Calculated properties

- orthorhombic CsHgBi3 in Cmcm: r2SCAN+rVV10 energy of formation -0.2 eV per atom
- orthorhombic Ru6Al5As in Immm: r²SCAN energy of formation -0.7 eV per atom
- cubic CaIn2O4 (calcium indate) in Fd-3m: r2SCAN+U energy of formation -2.3 eV per atom
- trigonal KLiTiF6 in P312: r²SCAN energy of formation -3.5 eV per atom